RPBE//rev-vdW-DF2 gives CH3C(C)CHC(CH3)CO adsorbed on the Ru(0001) surface (remark: the same calculation in rev-vdW-DF2 missed its lab check) a formation energy referenced to gas-phase CH4, H2O and H2 of 7.83 eV. r2SCAN gives the point defect Zr(Ge) in zinc-blende GeSi a nearest-neighbour Zr–Si distance, charge state 0 of 2.52 Å and a distance of the Zr atom from the lattice site, charge 0 of 0.97 Å. HSE06 gives N on O's site next to interstitial F in α-quartz SiO2 (P3221) (in its lowest form at each charge) (remark: the supercell may bias an open shell's anisotropy; not checked against measurements) a change in defect formation energy at +1.5% volumetric strain under hydrostatic deformation, charge state -1, Fermi level at the VBM of -92 meV, a change in defect formation energy at +2% biaxial strain in the (001) plane for charge state -1, with the Fermi level at the VBM of -260 meV, a ΔE_form (-1% strain, uniaxial stress ∥ [100], q = -1, E_F at VBM, most stable orientation) of 45 meV and a ΔE_form (+1% strain, uniaxial stress ∥ [100], q = -1, E_F at VBM, most stable orientation) of -93 meV. transition-state theory on rev-vdW-DF2//r2SCAN+rVV10 gives the reaction O-H* + HfCl4 → O-HfCl3* + HCl on amorphous HfO2 with 6.7 OH per nm² (1.19 nm² cell, gas at 10 Pa) (remark: this method missed its lab check on sticking probabilities; one patch of a glass that a learned potential made) a log10 of the net rate per site in s⁻¹ at 150 °C, for this reaction in the absence of competing ones of 1.3, a log10 of the net rate per site in s⁻¹ at 250 °C, for this reaction in the absence of competing ones of 3.3, a log10 of the net rate per site in s⁻¹ at 350 °C, for this reaction in the absence of competing ones of 4.0 and a log10 of the net rate per site in s⁻¹ at 450 °C, for this reaction in the absence of competing ones of 4.0. r2SCAN gives a Zn atom (with a share of the trapped electrons; neighbours O at 2.08, 2.15, 2.22 and 2.23 Å; nearest metal In at 2.56 Å; 4.61 Å from the defect) at interstitial H (charge -1; as a hydroxyl; nearest metals Ga at 2.3 Å, In at 2.4 Å, Ga at 2.4 Å, Ga at 2.6 Å and In at 3.0 Å) in InGaZnO4 (amorphous) (remark: not checked against measurements; a learned potential made the glass; metals trap two of the electrons, and in HSE06 such forms are almost never as stable as charge +1; includes a lasting rearrangement of the glass; without the cell's charged background, about 0.2 eV higher per unit of positive charge; with the core hole its sign may differ) a ΔE_B(Zn 1s, initial state) with respect to the pristine-film Zn average of 0.72 eV and an initial-state Zn 1s core-level binding energy shift relative to the same atom in the defect-free structure of 0.69 eV. r2SCAN gives Mg at the Σ9 (221)[1-10] symmetric tilt grain boundary in bcc Mo (one solute atom per 0.89 nm²) (remark: only its sign was checked against measurements) a Rice-Wang change in cleavage work per impurity atom (negative when embrittling), impurity left in place on cleavage of -0.51 eV and a change in the Griffith work of interfacial separation due to the solute (solute left at the site where cleavage finds it) of -0.09 J/m^2. r2SCAN gives an H atom in an interstitial position near the boundary between monoclinic HfO2(001) and amorphous SiO2 (6.3 Å into the amorphous SiO2 from interface 1, bonded to 1 O at charge +1, bonded to 1 Si at charge -1, Fermi level at the VBM of monoclinic HfO2, against H2 molecules) (remark: one site in one model; its depth differs with its charge; not checked against measurements) a formation energy of the -1 charge state of 4.78 eV. rev-vdW-DF2 gives the reaction cyclo[CH(SiH2)CHCHCHCH]* → (Cp)* + SiH2* on Si-terminated TaSi2(10-12) (remark: this method missed its lab check) an activation energy from the adsorbed reactant of 1.01 eV. r2SCAN+rVV10 gives a slab model of the orthorhombic Pca21 Hf0.5Zr0.5O2 (111) surface (free-standing, 5 cation layers) (polar axis along c, alternating Hf and Zr planes, 3 H2O adsorbed on each surface and 1 H⁺ transferred from the positive to the negative surface per 45 Å² cell) (remark: not checked against measurements) an average bond length in cation layer 1 from the positive polar surface of 2.139 Å, an average bond length in cation layer 2 from the positive polar surface of 2.136 Å, an average bond length in cation layer 3 from the positive polar surface of 2.139 Å, an average bond length in cation layer 4 from the positive polar surface of 2.138 Å and an average bond length in cation layer 5 from the positive polar surface of 2.140 Å. B2GP-PLYP-D3(BJ)//ωB97X-D3(BJ) predicts that the gas-phase ion-pair process e⁻ + ZnH(NH2) → ZnH⁺ + NH2⁻ + e⁻ (remark: not checked against measurements) has a thermodynamic energy threshold E_thr at 0 K of 10.82 eV. PBEsol on r2SCAN+rVV10 geometries gives the 180° domain wall on (010) in polar orthorhombic (Pca21) Zr0.929Ce0.071O2 (tetragonal pattern flipped at the wall, polar layers unshifted, local structure as in the Pbca phase, one random solid-solution snapshot, N = 168 sites) (remark: not checked against measurements) an E_DW of -18 mJ/m² and a mean barrier for the wall to move one step, held flat (with oxygen crossing the cation plane) of 214 mJ/m². ωB97M-V//r2SCAN+rVV10 gives (dimethylamino)trimethylsilane adsorbed on 4H-SiC(0001), with one OH on each top Si atom (0.98 nm² cell) (remark: not checked against measurements; on the hexagonally stacked one of this polytype's two terraces) a molecular adsorption energy (negative if bound) of -0.68 eV. HISS gives O vacancy with added N near the amorphous Al2O3/amorphous InGaZn4O7 interface (distance from interface 1 into the amorphous InGaZn4O7: 1.0 Å) (remark: one site in one model; a metastable level in HSE06; the same calculation in HSE06 missed its lab check) a (0/-1) charge transition level above the a-InGaZn4O7 VBM of 1.77 eV. r2SCAN ΔSCF on r2SCAN+rVV10 geometries predicts that an O atom (bonded to Mo) of intact adsorbed MoOCl4 on amorphous Al2O3 with 7.2 OH groups/nm² (coverage 0.90 × 10¹⁴ cm⁻²) (remark: its lab check passed, but had no case like this; one small patch, and a learned potential made the glass; the surface is metastable, as it has a lower form; less sure, as electrons probably drifted into a level that the hole pulls down) has a binding energy E_b of the oxygen 1s level with respect to the vacuum level of the surface without adsorbates (calibrated to one measured line) of 537.01 eV, an O 1s core-level shift with respect to the substrate line of 0.98 eV and a final-state relaxation term in BE(O 1s) − BE(substrate O 1s) of -1.51 eV. rev-vdW-DF2 predicts that SiBr4 adsorbed on Si-terminated ZrSi2(021) (axes c < a < b) (remark: this method missed its lab check) has an adsorption energy ΔE_ads (exothermic negative) of -0.49 eV and a formation energy referenced to gas-phase HBr, SiH4 and H2 of -3.49 eV. r2SCAN predicts that the point defect C(i) in Ni2Al3 (P-3m1) (lowest-energy site, C coordinated by 1 Ni and 4 Al) (remark: rough, from a coarse k-mesh) has a trace of the relaxation volume tensor of 7.8 Å3. HSE06 gives an O(N)-Si(N) pair in β-Si3N4 (most favourable atomic arrangement for each defect charge) (remark: not checked against measurements) a relaxation volume ΔV_rel of the -2 charge state, Fermi energy at the valence band edge of 16.4 Å3, a V_rel (q = -2, E_F = CBM) of 12.0 Å3, a dΔE_f/dε for (001) in-plane biaxial strain (positive in tension), q = -2, ε_F = 0 at the VBM of -394 meV/%, a lowest slope of formation energy vs. tensile strain among defect orientations, uniaxial stress along [100], charge -2, Fermi level at the valence band maximum of -173 meV/% and a max. dE_f/dε over orientations (uniaxial stress ∥ [100], tensile ε > 0, q = -2, E_F = E_VBM) of -61 meV/%. r2SCAN predicts that interstitial Cl in Al3Zr (I4/mmm) (D023 structure) (remark: not checked against measurements; a host atom left its site as it relaxed) has a formation energy relative to the most stable Cl site in the extreme Al-rich limit, where a native defect has zero formation energy of 3.15 eV, a formation energy relative to the most stable Cl site in the extreme Zr-rich limit, where a native defect has zero formation energy of 1.95 eV and a ΔE_f relative to the most stable Cl site (midpoint chemical potentials) of 1.75 eV. r2SCAN+rVV10 gives In2O3(111) (bixbyite phase, fluorinated, 3.4 μ-F/nm²) + 2.3 adsorbed HF/nm² (1.78 nm² slab cell) (remark: a rebuilt layer, which a real surface needn't reach) a mean QTAIM (Bader) atomic charge of added H bonded to 1 O of 0.63 e and a d(H-O), mean for added H bonded to 1 O of 0.976 Å. PBE0-D3(BJ)/SMD//B3LYP-D4 predicts that HF2⁻-induced Si–O bond breaking in the oxidized-SiGe model compound Si(OH)3-OGe(OH)3 in water (3 additional explicit water molecules, 1 M etchant, associative mechanism) (remark: this method missed its lab check; the change with temperature is unreliable) has a log10(k_Eyring/s⁻¹) per bond at 80 °C with 1 mol/L etchant of 4.5. PBEsol gives vacancy-mediated Pt diffusion on the Ti sublattice in TiN (path: the lowest for long-range travel) (remark: a rival form or path lies close; not checked against measurements) a migration barrier at a hydrostatic volumetric strain of -1.5% of 4.001 eV, a migration barrier at a hydrostatic volumetric strain of +1.5% of 3.664 eV, a migration energy at -2% biaxial strain in the (001) plane for the most favorable orientation of 4.024 eV, a migration energy at +2% biaxial strain in the (001) plane for the most favorable orientation of 3.269 eV, an E_m under [100] uniaxial stress at -1% strain (most favourable orientation) of 3.837 eV and an E_m under [100] uniaxial stress at +1% strain (most favourable orientation) of 3.714 eV. DD-PBE0 gives an interstitial H2O (molecular or as 2 OH) in a-In-Ga-Zn-O with In:Ga:Zn = 4:1:1 (at a site beside a void where it rests at charge 0 as two hydroxyls, with O bonded to In at 2.29 Å, In at 2.30 Å, In at 2.36 Å, and O bonded to In at 2.16 Å, In at 2.26 Å, In at 2.29 Å) (remark: a learned potential made the glass; not checked against measurements, and a related check on crystals missed; one site in one model; includes a lasting rearrangement of the glass) a ΔE(molecule → 2 OH) of -0.66 eV. DD-r2SCAN gives the point defect N(Al) in AlN (μ_tot(q = +3) = 1 μB, μ_tot(q = +2) = 0 μB, q = +2 in a metastable atomic configuration) (remark: such barriers missed their lab check, and real ones can be far lower) a classical hole-capture energy barrier from the crossing of the configuration-coordinate curves, initial charge +2 of 0.01 eV and a hole capture barrier from Marcus theory (initial charge state +2) of 0.01 eV. rev-vdW-DF2 gives an ordered monolayer of the alkyne C12H5F17 (R-C≡CH → RCC* + ½ H2, R = 1H,1H,2H,2H-perfluorodecyl) on adsorbate-free W(110) surface (remark: this kind of calculation missed its lab check) a most favourable monolayer density in terms of energy per molecule (of 2.36, 2.83 and 3.54) of 3.54 molecules/nm².